Calculated properties

With r2SCAN+rVV10, we obtain for the reaction GeH4(g) + H* → GeH3* + H2(g) (exchange with a surface group; the molecule's Ge atom gives one of its own H atoms to the leaving group, and takes the surface's) at a surface Sn atom next to Ge on H-covered Ge(001)-2×1 (2.56 nm² cell) (remark: not checked against measurements) an adsorption energy before reaction (negative if bound) of -0.21 eV and a reaction energy (from the separated reactants to the separated products, at the best site found) of -0.53 eV.

With HISS, we obtain for a Si vacancy near the SiO2/relaxed Si0.25Ge0.75(001) interface (1.0 Å into the Si0.25Ge0.75 from interface 1, at a site bonded to 1 Ge + 1 O + 2 Si) (remark: one site in one model; includes a wider rearrangement of the stack; not converged with the cell's size; the same calculation in HSE06 missed its lab check) a transition level above valence band of Si0.25Ge0.75 (-1/-2) of 0.96 eV.

With PBEsol ΔSCF on HSE06 geometries, we obtain for an O atom (bonded to 2 Hf at 1.90 to 2.03 Å with an angle of 127°; 4.1 Å from the defect's centre; 2.4 Å into the amorphous HfO2 from the interface) at an O vacancy (charge +1; spin moment 1 μB; 3.2 Å into the amorphous HfO2 from the interface) in a stack of HfO2/Si(001) interface (remark: atoms' shifts narrowly missed their lab check; one small model of the interface; the mean of any spin-split line; not converged with the cell's size) a core-level O 1s binding-energy shift (relative to the mean line inside the amorphous HfO2 without the defect) of 0.11 eV.

Calculations on F on C's site next to Ga on Si's site in 4H-SiC [P63mc] (4H polytype, charge +1, spin 1/2, on the hexagonal site of Si and the quasi-cubic site of C, about C1 symmetry, nucleus: C with 4 Si at 1.85 to 1.89 Å, 1.85 Å from the atom with the most spin) with HSE06 (remark: this charge is never the stable one) yield an isotropic ¹³C hyperfine coupling a of 4.91 MHz, an axial ¹³C hyperfine coupling b (A∥ = a + 2b) of 3.57 MHz, a net spin on the atom (in its Voronoi cell) of 0.036 electrons, a net s spin on the atom (in its PAW sphere) of 0.001 electrons and a net p spin on the atom (in its PAW sphere) of 0.011 electrons.

Calculations on the recoil ejection of Cl from the surface of reconstructed amorphous InGaZnO4 with OH, plus 3.4 HCl per nm² (kick along the outward normal to the Cl atom, which has 1 Cl-Zn bond to the surface and is outermost, 1.16 nm² cell at 0 K) with r2SCAN molecular dynamics (remark: not checked against measurements; the fragment may still share charge with the slab where its flight was stopped; a learned potential made the glass) yield an outward kinetic energy left to the Cl once it has escaped (estimated after a recoil of 5.656 eV) of 0.14 eV.

Calculations on a Ga atom (bonded to 4 O at 1.81 to 1.88 Å) in amorphous Ga2O3 (a-Ga2O3) (defect-free, quenched sample 6) with r2SCAN (remark: such values missed their lab check; a learned potential made the glass) yield a quadrupole coupling C_Q of ⁷¹Ga of 13.6 MHz and a field-gradient asymmetry η of 0.54.

With ωB97M-V/SMD//B3LYP-D4, we obtain for the wet chemical oxidation of the In-As bond in InAs (cluster model In(OH)2(H2O)-AsH2) by aqueous H2O2 (no further explicit waters, etchant at 1 mol/L, multistep oxidation) (remark: this method missed its lab check; the change with temperature is unreliable; B3LYP-D4 and ωB97M-V disagree, so the saddle may be misplaced; probably too high, as this functional overestimates saddles with a long O-O bond; the metal has fewer neighbors than in many solids, so may react far more easily than its film; the metal may hold too few waters; ωB97M-V's barriers on metals are below measured ones) a Gibbs energy barrier at 80 °C (largest rise from the reactants or any minimum reached first) of 134.4 kJ/mol and a log10 of the Eyring rate per bond in s⁻¹ (80 °C, 1 mol/L of etchant) of -7.0.

With r2SCAN, we obtain for vacancy-assisted zinc migration in cubic HfC [Fm-3m, No. 225] (on C's site, paired with a vacancy of C) (remark: this method missed its lab check) an activation energy of diffusion at a fixed vacancy concentration of 3.67 eV.

With PBEsol, we obtain for adsorbed atomic S on the (0001) surface of Ru [P63/mmc] (unreconstructed, with the B step (close-packed, with a triangular microfacet), on the vicinal (01-19) surface with terraces 10.5 Å wide on average, between A and B steps in turn, one S per 8.1 Å of step, with S at the step, in an fcc hollow, bonded to 1 Ru of the terrace and 2 Ru of the step's edge) a height above the unrelaxed step edge of 1.67 Å, an offset from the unrelaxed step edge towards the lower terrace of -0.77 Å and a shortest S-Ru distance of 2.31 Å.

With r2SCAN+rVV10, we obtain for the band of the symmetric C-H stretch of CH3 bonded to Si (3 modes per cell) at the reacting site before the step O-SiMe3* + AlMe3 → O-AlMe2* + SiMe4 (earlier: SiMe3(NMe2) binds at O-H and loses NMe2 as HNMe2) on (101) surface of α-cristobalite SiO2 with 4.9 Q³ silanols/nm² (1.6 nm² cell) (remark: not checked against measurements) an infrared intensity (per cell, field normal to the surface) of 2.1 km/mol.

With PBEsol on r2SCAN+rVV10 geometries, we obtain for (La, Li) co-doped SrHfO3 perovskite (1 La and 1 Li on Sr sites per 8 f.u.) (lowest arrangement found, stress-free, space group Pm, pseudocubic axes a ≤ b ≤ c) (remark: not checked against measurements) a mean Born effective charge of Li along a of 1.25 e, a mean Born effective charge of Li along b of 1.07 e, a mean Born effective charge of Li along c of 1.18 e, a mean Born effective charge of Hf along a of 5.69 e, a mean Born effective charge of Hf along b of 5.59 e and a mean Born effective charge of Hf along c of 5.66 e.

With r2SCAN+rVV10 on rescaled r2SCAN geometries, we obtain for P_i in tetragonal WSi2 [I4/mmm, No. 139] (under 1 bar of P2, if no compound forms) (remark: not checked against measurements) a log10 of the solubility in P atoms per host atom (100 °C) of -79.7, a log10 of the solubility in P atoms per host atom (400 °C) of -46.2 and a log10 of the solubility in P atoms per host atom (800 °C) of -30.6.

With r2SCAN+rVV10, we obtain for layered hexagonal phase of AlN with an yttrium cation fraction of 8.33%, constrained to stay flat (clamped to the wurtzite phase's (0001) plane at -2% biaxial strain, one quasi-random Al44Y4N48 cell) an effective coordination number of Al of 3.2, a mean bond length of Al of 1.783 Å, an effective coordination number of Y of 4.1, a mean bond length of Y of 2.115 Å, an effective coordination number of N of 3.1 and a mean bond length of N of 1.786 Å.

Calculations on the reaction Mo((CH3)3CN)2Cl2* → Mo(CH3C(CH2)(CH3)N)((CH3)3CN)Cl2* + H* on Mo(110) precovered with 3.4 C2H5 per nm² (1.75 nm² cell) with r2SCAN+rVV10//rev-vdW-DF2 (remark: the same calculation in rev-vdW-DF2 missed its lab check on clean surfaces' barriers; it may split as it lands) yield an activation barrier from the adsorbed reactant of 0.53 eV.

Calculations on a surface Mg atom (bonded to 5 O, and to F of the adsorbate; 0.3 Å above the adsorbate-free surface's top heavy atom) beside reacted XeF2 (split into Xe (with no bond to the surface) and 2 × F (on Mg)) on bare MgO(100) surface (coverage 0.71 per nm²) with r2SCAN on r2SCAN+rVV10 geometries (remark: other products may be lower) yield a Bader charge of Mg (ground state) of 1.69 e and a Bader charge of Mg (with the core hole, counting its charge) of 2.28 e.

With r2SCAN on HSE06 geometries, we obtain for Mn_Zr in monoclinic ZrO2 (charge +2, spin 1/2, about C1 symmetry, nucleus: O with 3 Zr at 2.06 to 2.14 Å, 5.3 Å from the atom with the most spin) (remark: the ground state is unsure; may be spin-contaminated) a quadrupole coupling eQVzz/h of ¹⁷O of -0.88 MHz and a net spin on the atom (in its Voronoi cell) of -0.087 electrons.

Calculations on tetragonal Al3Ta [I4/mmm, No. 139] (D022 structure, under a constant hydrostatic tension of 2 GPa, in tension along [100], other stresses relaxed, stress and strain counted from the hydrostatic state) with r2SCAN (remark: past the first instability in r2SCAN) yield a shortest Ta-Al distance (among the unstrained crystal's neighbours, at the highest stress) of 2.79 Å, a longest Ta-Al distance (among the unstrained crystal's neighbours, at the highest stress) of 3.09 Å, a shortest Al-Al distance (among the unstrained crystal's neighbours, at the highest stress) of 2.82 Å and a longest Al-Al distance (among the unstrained crystal's neighbours, at the highest stress) of 3.07 Å.

With r2SCAN on HSE06 geometries, we obtain for the Vac_O–W_Hf pair in ordered Hf0.5Zr0.5O2 [Pc, No. 7] (polar orthorhombic phase, Hf and Zr in alternate (001) planes, charge +3, spin 1/2, on the O site with 2 Hf and 2 Zr at a mean 2.19 Å, about C1 symmetry, nucleus: Zr with 7 O at 2.03 to 2.32 Å, 3.4 Å from the atom with the most spin) (remark: hardly checked against measurements for such a metal; the isotropic part is numerically unsure by about 3 MHz; the isotropic part lacks core polarization; in a test radical the isotropic part was over 25% off the all-electron value) an isotropic ⁹¹Zr hyperfine coupling a of -22.8 MHz.

With LAK on r2SCAN geometries, we obtain for AlAs (F-43m) with C on 3.12% of the As sites (6.8×10²⁰ cm⁻³) (periodic array of neutral dopants, at the undoped r2SCAN lattice, no spin-orbit coupling) (remark: not checked against measurements) a Fermi level below the valence band edge (undoped host with as many holes in jellium) of 0.146 eV.

Calculations on NH2NH* → NH2N* + H* on Ir(100) with optB88-vdW//rev-vdW-DF2 (remark: not checked against measurements) yield a reaction energy (each species adsorbed separately) of -0.09 eV.

With ωB97X-D3(BJ), we obtain for the gas-phase proton-transfer reaction MoF5I + HI → MoF4I2 + HF an activation entropy at 298 K and 1 bar (from separated reactants, singlet path) of -145.3 J/(mol K) and a zero-point contribution to the activation enthalpy (from separated reactants, singlet path) of 1.2 kJ/mol.

With r2SCAN, we obtain for an O atom (bonded to 2 In, 1 Ga and 1 Zn; 3.25 Å from the defect) at an O vacancy (charge 0; the missing O was bonded to 1 In and 3 Zn; nearest metals In at 1.8 Å, Zn at 1.9 Å, Zn at 2.1 Å, Zn at 2.7 Å and Zn at 3.7 Å) in amorphous indium gallium zinc oxide with an atomic ratio of In:Ga:Zn = 5:1:6 (remark: not checked against measurements; a learned potential made the glass; with the core hole its sign may differ) an initial-state O 1s binding-energy shift (relative to its element's mean in the defect-free film) of 0.59 eV and an initial-state O 1s binding-energy shift (relative to the same atom without the defect) of 0.08 eV.

With DD-PBE0 on HSE06 geometries, we obtain for the Na_i–Pt_Si pair in diamond cubic Si (charge 0, spin 1/2, about C1 symmetry, nucleus: Si with 1 Pt at 2.33 Å and 3 Si at 2.33 to 2.38 Å, 2.33 Å from the atom with the most spin) (remark: the ground state is unsure) a net spin on the atom (in its Voronoi cell) of 0.134 electrons.

Calculations on a Ga atom (bonded to 2 O at 1.83 to 2.06 Å and 2 N at 1.90 Å; 2.0 Å from the defect's centre; 0.8 Å into the GaN from the interface at the Ga face (0001) of GaN) at an N vacancy (charge +3; 1.3 Å into the GaN from the interface at the Ga face (0001) of GaN) in a stack of GaN with SiO2 films on its polar faces with HSE06 ΔSCF (remark: atoms' shifts narrowly missed their lab check; one small model of the interface; includes a wider rearrangement of the stack; atoms move off their sites; not converged with the cell's size) yield a core-level Ga 2p binding-energy shift (relative to the same atom without the defect) of 2.17 eV.

With HSE06 on r2SCAN geometries, we obtain for a Zn atom (bonded to 4 O; 3.86 Å from the defect) at an O vacancy with one H 4.2 Å away (charge -1; as H on metal; the missing O was bonded to 1 In and 3 Zn; the metals nearest to the vacant site are Ga at 1.5 Å, In at 1.8 Å, Zn at 2.5 Å, Zn at 2.6 Å and Zn at 3.3 Å) in amorphous In-Ga-Zn oxide (In:Ga:Zn = 1:1:4) (remark: such values missed their lab check; a learned potential made the glass; metals trap two of the electrons, and in HSE06 such forms are almost never as stable as charge +1; the sign means little, as η is near 1) a quadrupole coupling C_Q of ⁶⁷Zn of 22.0 MHz.

With r2SCAN on HSE06 geometries, we obtain for the Ta_Hf–C_O pair in monoclinic HfO2 (charge +2, spin 1/2, on the O site with 3 Hf at a mean 2.08 Å, about C1 symmetry, nucleus: Hf with 6 O at 2.06 to 2.24 Å and 1 C at 2.28 Å, 2.28 Å from the atom with the most spin) a net spin on the atom (in its Voronoi cell) of 0.005 electrons.

Calculations on indium hopping between interstitial positions in tetragonal MoSi2 [I4/mmm, No. 139] with r2SCAN (remark: not checked against measurements; a lower, disordered structure isn't counted) yield a migration barrier (within the (001) plane) of 2.04 eV and a upper bound on the migration barrier (in all three dimensions) of 3.64 eV.

Calculations on a single W adatom on W(110) with Ag in a quarter of its top layer with transition-state theory on PBEsol (remark: not checked against measurements; the added element's arrangement is assumed; the prefactor is assumed, and may be tenfold off) yield a rate per path of exchange with a surface atom (25 °C) of 6.5e-21 s⁻¹, a rate per path of exchange with a surface atom (100 °C) of 3.5e-14 s⁻¹, a rate per path of exchange with a surface atom (250 °C) of 1.7e-06 s⁻¹ and a rate per path of exchange with a surface atom (400 °C) of 0.035 s⁻¹.

With r2SCAN, we obtain for BAs (F-43m) with Si on 3.12% of the B sites (1.1×10²¹ cm⁻³) (periodic array of neutral dopants, at the undoped r2SCAN lattice, no spin-orbit coupling) (remark: not checked against measurements) a Fermi level above the conduction band edge of 0.293 eV.

With optB88-vdW on rev-vdW-DF2 geometries, we obtain for an ordered monolayer of the thiol C6H6S (R-SH → RS* + ½ H2, R = phenyl) on adsorbate-free Pd(111) surface (4.36 molecules per nm², 2 per cell) (remark: not checked against measurements; r2SCAN+rVV10's magnetism here may be an artefact) a reaction energy per molecule (from the uncoated surface and the gas, negative if favourable) of -1.78 eV.

Calculations on the pre-reactive complex for the protonolysis reaction MoCl5 + PH3 → Mo(PH2)Cl4 + HCl in the gas phase (doublet) with ωB97M-V//ωB97X-D3(BJ) (remark: not checked against measurements) yield an enthalpy at 298 K relative to the separated reactants of -61.2 kJ/mol.

With r2SCAN, we obtain for MgZnO2, Pmc2₁ phase, with 3.12% of O replaced by H (1.3 × 10^21 cm^-3) (ordered alloy, periodic array of neutral dopants, site beside 2 Mg and 2 Zn, at the undoped r2SCAN lattice, site symmetry m, no spin-orbit coupling) (remark: the same calculation in HSE06 missed its lab check; another form is close in energy, and other methods may prefer it; the Fermi level is uncertain) a Fermi level above the valence band edge of 3.664 eV and a rise of the absorption edge of 1.019 eV.